{"compound": "rhombohedral Li₅Nb₅W₃O₂₄", "space_group": "R3", "method": "r2SCAN", "calculated band gap [eV]": 3.5}
{"compound": "tetragonal AlSbO₄", "space_group": "P-42₁m", "method": "HSE06", "calculated band gap [eV]": 3.7}
{"compound": "tetragonal Rb₂CdF₄", "space_group": "I4/mmm", "method": "r2SCAN", "calculated band gap [eV]": 4.6}
{"compound": "rhombohedral YGaS₂", "space_group": "R3m", "method": "HSE06", "calculated band gap [eV]": 1.8}
{"compound": "rhombohedral CsCu₂SCl", "space_group": "R-3m", "method": "HSE06", "calculated band gap [eV]": 3.1}
{"compound": "rhombohedral AlI₃", "space_group": "R-3", "method": "HSE06+D3", "calculated band gap [eV]": 2.9}
{"compound": "Ag2GeF6", "space_group": "P-31m", "method": "HSE06", "calculated band gap [eV]": 3.6}
{"compound": "AsSeI", "space_group": "Pnma", "method": "rev-vdW-DF2", "calculated band gap [eV]": 1.0}